- baddeleyite-type HfO2, C interstitial defect, net magnetization 0 μB (q = 0), 1 μB (q = -1), metastable geometry for q = -1: r²SCAN + one-dimensional multiphonon theory with HSE06 coupling (remark: a lower electronic state was found; one charge is never the lowest (negative U); from an extrapolated curve; such values missed their lab check badly, and real capture can be far faster) electron trapping cross-section at room temperature, direct multiphonon mechanism, trap charge 0 before capture 4.5e-17 cm²
- diamond cubic Si, substitutional In complexed with substitutional B, total spin moment of 1 μB in the -1 charge state and 0 μB in the -2 charge state: HISS + one-dimensional multiphonon theory with HSE06 coupling (remark: the pair isn't bound at some charges; other routes probably dominate; such values missed their lab check badly, and real capture can be far faster) electron trapping cross-section at room temperature, direct multiphonon mechanism, trap charge -1 before capture 5e-19 cm²
- β-Si3N4 (P63/m), P on N's site, on the N site with 3 Si neighbours at a mean 1.74 Å, net spin 1 μB at charge -1 and 0 μB at charge -2, in a metastable form at charge -2: r²SCAN + one-dimensional multiphonon theory with HSE06 coupling (remark: one charge is never the lowest (negative U); such values missed their lab check badly, and real capture can be far faster) electron trapping cross-section at room temperature, direct multiphonon mechanism, trap charge -1 before capture 1.1e-20 cm²
- α-GaN, N-site Si, net magnetization 1 μB (q = +4), 0 μB (q = +3), metastable geometry for q = +4: r²SCAN + one-dimensional multiphonon theory with HSE06 coupling (remark: it has rearranged away from the named sites; one charge is never the lowest (negative U); the same atoms are lower as another defect; an unsure charge correction; from an extrapolated curve; other routes probably dominate; such values missed their lab check badly, and real capture can be far faster) electron trapping cross-section at room temperature, direct multiphonon mechanism, trap charge +4 before capture 3.7e-23 cm²
- 4H-SiC, C-site vacancy complexed with Si-site As, Si_h–C_k site pair, total magnetization 1 μ_B (q = 0) and 0 μ_B (q = -1): HISS + one-dimensional multiphonon theory with HSE06 coupling (remark: depends on where the coupling is taken; such values missed their lab check badly, and real capture can be far faster) electron trapping cross-section at room temperature, direct multiphonon mechanism, trap charge 0 before capture 9.2e-16 cm²
- InGaZnO4 (P2/m), O-site S, ordered cation arrangement, at the O site with 1 Ga and 3 In nearest neighbours, mean distance 2.15 Å, net magnetization 1 μB in charge state +1 and 0 μB in charge state 0, metastable structure in charge state +1: HSE06 + one-dimensional multiphonon theory (remark: one charge is never the lowest (negative U); other routes probably dominate; such values missed their lab check badly, and real capture can be far faster) electron trapping cross-section at room temperature, direct multiphonon mechanism, trap charge +1 before capture 1.6e-20 cm², electron trapping cross-section at 150 K, direct multiphonon mechanism, trap charge +1 before capture 4.9e-22 cm², electron trapping cross-section at 450 K, direct multiphonon mechanism, trap charge +1 before capture 1.6e-19 cm², electron trapping coefficient at room temperature via direct multiphonon emission, trap charge state +1 prior to capture 3.6e-13 cm³/s, thermal activation energy of σn near 300 K, electron capture at q = +1 0.15 eV